crystal & symmetry & method & formation energy from the elements [eV/atom] \\
\hline
VCrGe2 & C2/m & DFT-r2SCAN & -0.11 \\
BeSn2N2 & P21 & r2SCAN+rVV10 & -0.36 \\
tetragonal GeP₄Si₂ & P-42m, no. 111 & r2SCAN+rVV10 & -0.09 \\
triclinic B₅C₃₆N₅ & P1, no. 1 & DFT-r2SCAN & -0.25 \\